Calculated properties

Calculations on the (10-10) surface of ScMn6Si6 (P6/mmm) with r2SCAN meta-GGA yield a surface energy of 1.85 J/m2.

With HSE06 fit to orders, we obtain for NiPd3O6 (Pbam) (transition: Néel) a mean-field Néel temperature by the fit to orders in HSE06 of 14 K, a Curie-Weiss temperature by the fit to orders in HSE06 of -6 K, a magnon bandwidth by the fit to orders in HSE06 of 5 meV and a magnon speed by the fit to orders in HSE06 of 2.0 km/s.

With G0W0@r2SCAN, we obtain for LiNbO3-type MgGeO3 a complexity factor of the holes by G0W0 of 3.8, a hole mass by G0W0, in the lightest direction of 1.82 mₑ, a hole mass by G0W0, in the heaviest direction of 3.09 mₑ, an assured complexity factor of the holes by G0W0 of 3.8 and an assured density-of-states mass of the holes by G0W0 of 6.08 mₑ.

With r2SCAN+rVV10, we obtain for a (110)-oriented surface of Hf2Ge3 (Pmmn, no. 59) a work function of 4.24 eV.

With r2SCAN+U, we obtain for BiFeO3 (Cc, no. 9) a shear modulus of 43 GPa and a Young's modulus of 109 GPa.

Calculations on a (213)-oriented surface of AgCl2 (I41/amd, no. 141) with r2SCAN+rVV10 yield a surface energy of 0.26 J/m2.

With r2SCAN+rVV10, we obtain for Ge3N4 (I-43d, no. 220) an energy of formation of -0.16 eV/atom. When Ge3N4 (phase not stated) is measured, the formation enthalpy is -65.27 kJ/mol (298 K).

With r2SCAN, from the optical spectrum, we obtain for MnHg2In4Sn2 (C2/m, no. 12) a plasma energy of the free electrons of 3.98 eV.

With r2SCAN meta-GGA, we obtain for a (10-1)-oriented surface of Sr3CaY2MgSn5O18 (P21/m, no. 11) a surface energy of 0.98 J/m2.

Calculations on a (102)-oriented surface of TiRu4BeSi2 (I41/amd, no. 141) with r2SCAN meta-GGA yield a surface energy of 2.49 J/m2.

Calculations on monoclinic Nd2Ti2O7 (P21, no. 4) with r2SCAN meta-GGA (remark: 4f levels left out) yield a theoretical band gap of 3.38 eV.

With r2SCAN meta-GGA, we obtain for Mg4SiN4 (Cmcm, no. 63) a density of 2.97 g/cm³, an energy above competing phases of 157 meV/atom and a cohesive energy of 4.37 eV/atom.

With phonons alone in r2SCAN, at 300 K, we obtain for HfGeSi (Cmcm, no. 63) a mean free path of electrons at 300 K in r2SCAN of 11.7 nm.

Calculations on a (010)-oriented surface of GaSeCl (Pmn21, no. 31) with r2SCAN+rVV10 yield an ionization energy of 7.64 eV.

With r2SCAN meta-GGA, we obtain for Pt2P2S3 (C2/c) a volume of 20.1 Å³/atom.

Calculations on PaCoGe (P63mc, no. 186) with r2SCAN meta-GGA yield an energy of formation of -0.53 eV/atom.